* a-SiO2 (4.1 OH/nm²), reaction O-H* + Hf(MeCp)2Me2 → O-Hf(MeCp)2Me* + CH4 (Hf(MeCp)2Me2 = dimethylbis(methylcyclopentadienyl)hafnium), 1.45 nm² supercell, gas pressure 10 Pa: transition-state theory on r²SCAN+rVV10 (remark: this method missed its lab check on sticking probabilities; one patch of a glass that a learned potential made; the slab has a lower form) log10 of the site-normalised net rate (s⁻¹) at 150 °C, parallel reactions not considered 3.4, log10 of the site-normalised net rate (s⁻¹) at 250 °C, parallel reactions not considered 2.4, log10 of the site-normalised net rate (s⁻¹) at 350 °C, parallel reactions not considered 1.7, log10 of the site-normalised net rate (s⁻¹) at 450 °C, parallel reactions not considered 1.1
* a-Al2O3 (7.2 OH/nm²), reaction O-[C4H12NSi]* + Mo(NtBu)2(NMe2)2 → O-Mo(NtBu)2(NMe2)* + [C4H12NSi]NMe2 (Mo(NtBu)2(NMe2)2 = bis(tert-butylimido)bis(dimethylamido)molybdenum) at a full inhibitor layer of bis(dimethylamino)dimethylsilane (bound by SiMe2(NMe2)2 + H* → SiC4H12N* + C2H7N; 1.8 per nm²), 1.11 nm² supercell, gas pressure 10 Pa: transition-state theory on optB88-vdW//r²SCAN+rVV10 (remark: not checked against measurements; a higher saddle may lie on the way; an unconfirmed saddle; crowded by its periodic images; one patch of a glass that a learned potential made; the separated products may be too high; the slab has a lower form; with estimated vibrations) log10 of the site-normalised net rate (s⁻¹) at 150 °C, parallel reactions not considered -35.6, log10 of the site-normalised net rate (s⁻¹) at 250 °C, parallel reactions not considered -30.0, log10 of the site-normalised net rate (s⁻¹) at 350 °C, parallel reactions not considered -26.2